Computed values

InGa2Al3As4Sb2 in Cm, monoclinic; MACE-MPA-0 (machine-learned potential); formation enthalpy -0.29 eV per atom